DFT results

[r²SCAN] In2AsP (space group Pmn2_1): crystallographic density Dx = 5.146 g/cm³, mean NN distance = 2.578 Å
[PET-MAD-S 1.6 (machine-learned potential)] TiAg2N2 (space group P-3m1): Hill shear modulus = 55.51 GPa, Young's modulus (Voigt–Reuss–Hill average) = 148.2 GPa, elastic stiffness constant C11 = 263.9 GPa, elastic stiffness constant C12 = 90.89 GPa, elastic stiffness constant C13 = 104.1 GPa, elastic stiffness constant C33 = 223.0 GPa